Computed values

At the LDA level, I₈PbSn₃ [P3̄m1] (remark: doubtful: it includes the strain energy of another functional's geometry) shows an enthalpy of mixing ΔH_mix from the P3̄m1 end members PbI₂ and SnI₂ of 0.287 meV atom⁻¹. At the LDA level, SnPbI4 [P2/m] (remark: doubtful: it includes the strain energy of another functional's geometry) shows an enthalpy of mixing ΔH_mix from the P3̄m1 end members PbI₂ and SnI₂ of 0.324 meV atom⁻¹.